Computed values

beta-Ga2O3 in C2/m, Mg on Ga's site, on the 4i site with 6 O neighbours at a mean 2.00 Å | r²SCAN | minimum Mg–O interatomic distance in charge state +1: 1.98 angstrom | off-center distance of the Mg dopant, charge state +1: 0.11 angstrom